DFT results

At the DFT (PBEsol) level, BeCd2Te3 in P3m1 (+2.4% biaxial strain in the (0001) plane) (remark: without LO-TO splitting) shows a highest-frequency Γ mode without LO–TO splitting of 470 cm^-1.